First-principles data

Crystal	Space group	Case	Theory	Remark	Result
ordered Ba0.75Ca0.25O	Cmmm	-	r2SCAN+D3(BJ)	-	lowest optical phonon at the zone centre (negative if imaginary) -84.57 cm⁻¹; mean electronic relative permittivity 3.874; long-wavelength refractive index (mean over directions) 1.968
In6GaP2As5	R3m	-	PBEsol	without LO-TO splitting	top optical phonon 319 cm⁻¹
Ta2Sn2S7Se	P3m1	+0.75% uniaxial strain along [11-20]	r2SCAN+D3(BJ)	-	mean transverse strain -0.178 %
TiAgCu2	Fm-3m	-	PBEsol	without LO-TO splitting	top optical phonon 246 cm⁻¹
Al2NP	Pmn21	biaxial ε∥ = -2%, (001) plane	r2SCAN	-	energy relative to the unstrained cell 12.24 meV/atom; mean in-plane stress, positive in tension -6.820 GPa
ordered FrCl0.25Br0.75	Pm-3m	-	r2SCAN+SOC	-	hole mass (harmonic mean over directions) 1.273 m_e
ordered Mg0.2Zn0.8S0.8Se0.2	R3m	-	PET-OMAD-S (machine-learned potential)	-	bulk modulus 68 GPa
VCo	Pm-3m	on the lattice of VRu	r2SCAN+SOC	-	net moment 1.00 μB per atom